Simulation summary

At the PBEsol level, hcp Al (space group P63/mmc) shows a volumetric mass density of 2.746 g/cm3, a mean NN distance of 2.840 Å, a cell parameter a of 2.840 Å, a c-axis length of 4.670 Å and an average distance d_avg from Al to the 12 nearest atoms of 2.847 Å. Experiment gives Al (Fm-3m) a density of 2707 kg/m³ (293 K).